Simulation summary

Ge(100)-(2×1), with one Br on each dimer atom, etch step (*Ge)GeBr3 + F(g) → *Ge• + GeBr3F(g) (F• breaking the last Ge-Ge back bond; once the site has reacted with 2 Br2), 1.28 nm² cell; r2SCAN+rVV10 (remark: not checked against measurements; includes the strain of a crowded layer); pre-reaction adsorption energy, negative for a bound state: -0.96 eV
polar orthorhombic HfO<sub>2</sub> (#29), pair made of a magnesium substitutional on hafnium and a carbon substitutional on oxygen, charge +2, at a 3-fold site of O, C1 symmetry, local vibrational mode: the highest of 3, mainly a stretch of O-C; RPBE at r2SCAN's lattice (remark: its lab check passed, but had no case like this); harmonic vibrational frequency: 1278 cm^-1
In-Ga-O in the amorphous phase (In:Ga at. ratio 1:5), Ga atom (bonded to 5 O; 3.40 Å from the defect) at an O vacancy holding one H (charge +1; as H on metal; the missing O was bonded to 3 Ga; nearest metals Ga at 1.9 Å, Ga at 2.2 Å, Ga at 2.5 Å, Ga at 3.4 Å and Ga at 3.4 Å); HSE06 on r2SCAN geometries (remark: such values missed their lab check; a learned potential made the glass; includes a lasting rearrangement of the glass); NQCC C_Q for Ga-71: 12.0 MHz
wurtzite AlN (P63mc), Na on Al's site, net spin 3 μB at charge +1 and 2 μB at charge 0; DFT (r2SCAN) (remark: the spin is unsure; such energies were too low in their lab check); vertical emission energy for radiative electron capture at charge state +1: 4.03 eV; vertical photoionisation energy for electron release from charge state 0: 4.88 eV; E<sub>abs</sub> for hole photoemission to the valence band from q = +1 (vertical): 0.88 eV
cubic ordered Mg<sub>0.25</sub>Zn<sub>0.75</sub>Se (#215), ruthenium substitutional on zinc, an ordered alloy, in the growth that favours it most, with chemical potentials relative to the elements of 0 eV for Ru and -0.92 eV for Zn; r2SCAN with HSE06 band edges (remark: an unsure finite-size correction; not checked against measurements); formation energy (charge +3, Fermi level at VBM): 1.31 eV
β-Si<sub>3</sub>N<sub>4</sub>(0001) terminated with 6.0 NH<sub>2</sub> and 6.0 NH groups per nm², reaction N-H* + B(OEt)3 → N-B(OEt)2* + EtOH (first ligand exchange), 1.50 nm² cell; r2SCAN+rVV10; post-reaction HOMO level of the slab relative to E<sub>vac</sub> (any gaseous by-product removed): -4.39 eV; slab ε<sub>LUMO</sub> referenced to the vacuum level (after the step, any evolved gas removed): -0.64 eV; Δμ<sub>z</sub> per cell (z outward, surface after the step minus surface before, any gaseous product removed): -0.12 e Å
amorphous In-Ga oxide (In:Ga = 1:2), O atom (bonded to 1 In and 2 Ga; 3.24 Å from the defect) at an O vacancy (charge 0; the missing O was bonded to 1 In and 2 Ga; nearest metals Ga at 1.5 Å, In at 1.9 Å, Ga at 2.4 Å, In at 3.2 Å and Ga at 3.6 Å); DFT (r2SCAN) (remark: such values missed their lab check; a learned potential made the glass); nuclear quadrupole coupling constant C_Q of ¹⁷O: 5.01 MHz; EFG asymmetry parameter η: 0.57
the reaction SiH(CH3)3* → Si(CH3)3* + H* on Ru(0001) precovered with 3.1 Me-amd per nm², 1.59 nm² cell, Me-amd: N,N'-dimethylacetamidinate; harmonic transition-state theory on RPBE//rev-vdW-DF2 (remark: the barrier may be too high, as the path starts above the reactants' lowest state; may be too fast, as any rise to the separated fragments isn't counted); log10 of the reactive sticking coefficient at 300 °C, neglecting site blocking by the layer: -33.9
H interstitial in 3:1:2 (In:Sn:Zn) amorphous In-Sn-Zn oxide; HSE06 (relaxed in HSE06) (remark: a learned potential made the glass; the activation energy is too high, to judge by measurements on In-Ga-Zn oxides); σ<sub>Em</sub>,LR over samples, from the deepest site, q = +1: 0.08 eV
CF on the hydroxylated (001) facet of anatase-phase TiO<sub>2</sub> carrying 4.7 terminal OH groups per nm², coverage 0.78 per nm², reacted: split into CO (with O from the surface, unbound) and F (on Ti), 1 C-F bond opened; RPBE-D3//r2SCAN+rVV10 (remark: not checked against measurements; electrons probably enter the slab's conduction band, so it's sensitive to the cell and method; the real surface's reconstruction is left out; other products may be lower); reactive adsorption energy from the gas (negative if exothermic): -4.34 eV
cubic ordered In<sub>0.25</sub>Al<sub>0.75</sub>P (#215), palladium substitutional on aluminum, an ordered alloy, with the pure elements as reservoirs; r2SCAN with HSE06 band edges (remark: not checked against measurements); E<sub>form</sub> (E<sub>F</sub> at midgap): 2.68 eV; ground-state defect charge for E<sub>F</sub> − E<sub>V</sub> = E<sub>g</sub>/2: -1 e
α-quartz SiO2(0001) with 9.7 geminal silanols per nm², etch step (*O)2SiF2 + HCl(g) + H2O(g) → (*O)SiClF2 + *OH + H2O(g) (HCl breaking the Si-O back bond, with H2O as the proton's relay), 1.44 nm² cell; rev-vdW-DF2//r2SCAN+rVV10 (remark: not checked against measurements; a proton is already shared or passed in the adsorbed state); co-adsorption energy of the two reactant molecules (negative if bound): -1.12 eV
adsorbed (CH<sub>3</sub>)<sub>3</sub>CNH<sub>2</sub> on Me-amd-precovered (2.5 nm⁻²) Ir(111), 1.61 nm² cell, Me-amd: N,N'-dimethylacetamidinate; rev-vdW-DF2 (remark: this method missed its lab check on clean surfaces); chemisorption or physisorption energy (negative if bound): -1.00 eV
GaN(10-10) terminated by Ga–NH<sub>2</sub> and N–H groups (one per surface Ga and N, respectively), reaction N-GaCl2* + NH3 → N-GaCl(NH2)* + HCl (co-reactant's ligand exchange; following N-H* + GaCl3 → N-GaCl2* + HCl; the grafted Ga is bonded to one N and one NH2 of the surface), 0.99 nm² cell; r2SCAN+rVV10; ΔE<sub>ZPE</sub> for the forward barrier from the adsorbed state: 0.05 eV; ΔZPE (separated reactants → transition state): 0.13 eV; zero-point vibrational energy (ZPVE) correction to the adsorption energy prior to reaction: 0.08 eV; ZPE correction to the reaction energy from separated reactants to separated products: -0.07 eV
single CuInP<sub>2</sub>S<sub>6</sub>-type layer of AgAlP<sub>2</sub>S<sub>6</sub>, in a form with no polar shift, on the polar form's lattice; DFT (LDA) (remark: not checked against measurements; it has no polar well); ΔE relative to the polar state: 0.0 meV per 10-atom cell
bare Pt(111), ordered monolayer of the thiol C6H5F9S (R-SH → RS* + ½ H2, R = 1H,1H,2H,2H-perfluorohexyl), 3 molecules per nm², 1 per cell; optB88-vdW on rev-vdW-DF2 geometries (remark: this kind of calculation missed its lab check; such changes were mostly too negative; noisy by about 0.05 eV); WF shift vs. uncoated substrate: -0.89 eV
clean α-Al<sub>2</sub>O<sub>3</sub>(0001) slab, surface Al atom (bonded to 5 O; 1.5 Å below the adsorbate-free surface's top heavy atom) beside the adsorbed product of the step BCl3 → BCl2* + Cl*, coverage 0.73 per nm²; HSE06 ΔSCF on r2SCAN+rVV10 geometries (remark: its lab check passed, but had no case like this; its calibration, in a metal, may not carry over; the product may have lower forms); Al 2p3/2 binding energy (referenced to the vacuum level of the adsorbate-free surface, calibrated to one measured line): 78.71 eV
fluorinated wurtzite ZnO(10-10) with 11.9 F per nm², etch step *ZnF + *O + HF(g) + HF(g) → *ZnF-F + *O-H + HF(g), where F is shared with Zn and Zn (HF splitting its H-F bond over ZnF and O, with a second HF as the proton's relay), at a site with one Zn that starts bonded to O at 1.88, O at 1.93, O at 1.99 and F at 2.05 Å, 1.34 nm² cell; r2SCAN+rVV10 (remark: not checked against measurements; a barrierless path may exist; a higher saddle may lie on the way; the saddle covers only a later part of the step; the saddle may be that of another motion; the surface is metastable, as it has a lower form); ΔE‡ relative to the initial state of the path: 0.01 eV; transition-state energy minus the sum of the isolated reactant energies: -1.79 eV; overall energy barrier (largest increase from any state to a subsequent one, including desorption): 0.73 eV
amorphous multicomponent oxide with In, Ga and Zn cations in a mole ratio of 2:1:3, O atom (bonded to 2 In and 2 Zn; 2.73 Å from the defect) at an O vacancy with one H 3.7 Å away (charge +1; as H on metal; the missing O was bonded to 3 In and 2 Zn; the metals nearest to the vacant site are Zn at 2.2 Å, In at 2.2 Å, In at 2.3 Å, In at 2.5 Å and Zn at 2.5 Å); DFT (r2SCAN) (remark: not checked against measurements; a learned potential made the glass; without the cell's charged background, about 0.2 eV higher per unit of positive charge; with the core hole its sign may differ); O 1s binding energy shift in the initial-state approximation, relative to the O mean in the pristine film: -0.13 eV; O 1s binding energy shift in the initial-state approximation, relative to the same atom without the defect: 0.18 eV
ZrO<sub>2</sub>(-111) (monoclinic phase, bare surface), ligand transfer O* + BBr3 → O-BBr2* + Br*, which hands Br to a top Zr atom (originally bonded to 6 O), 1.33 nm² cell; HSE06-D3(BJ)//r2SCAN+rVV10 (remark: not checked against measurements); pre-reaction adsorption energy, negative for a bound state: -3.45 eV
otherwise H-covered Si(110), band of the bend of SiH bonded to three Si (4 modes per cell) beside the reacting site before the step Ge2H6(g) → GeH3* + GeH3* (at two bonded surface atoms (bare Ge and bare Ge)), 1.3 nm² cell; rev-vdW-DF2; intensity-weighted average harmonic wavenumber: 603 cm^-1
the reaction NH3* + I* → NH2* + HI* on Mo(321) precovered with 6.3 I per nm², 1.11 nm² cell; harmonic transition-state theory on rev-vdW-DF2 (remark: this method missed its lab check on clean surfaces' barriers; an adsorbed state may be short-lived); log10 k<sub>b</sub> (s⁻¹ per site, unit coverages) at 300 °C: 6.2
In-Zn-O in the amorphous phase (In:Zn at. ratio 2:1), Zn atom (bonded to 5 O; to 4 O without the defect; 2.88 Å from the defect) at interstitial H (charge -1; as a hydroxyl; nearest metals Zn at 2.4 Å, Zn at 2.7 Å, Zn at 2.7 Å, In at 2.8 Å and In at 2.9 Å); LAK on r2SCAN geometries (remark: such values missed their lab check; a learned potential made the glass; it may ionize in a larger cell; metals trap two of the electrons, and in HSE06 such forms are almost never as stable as charge +1; includes a lasting rearrangement of the glass); ⁶⁷Zn NQCC (C_Q): 17.7 MHz
zincblende InP (#216), pair made of a phosphorus-on-indium antisite and a magnesium substitutional on indium, charge -1, atom: P with 3 P at 2.21 to 2.26 Å, part of the defect; DFT (r2SCAN); ground-state partial charge on phosphorus from Bader analysis: -0.02 e; change in P Bader charge relative to the perfect crystal: 0.80 e